Calculated properties

MgZrPtCu (F-43m) by r2SCAN -> unscreened plasma energy of free electrons 4.74 eV, lowest plasmon 13.47 eV, sunlight absorbed by an opaque piece 44 %, daylight through a 10 nm film 32 %, mean interband ε2 from 800 to 2500 nm 28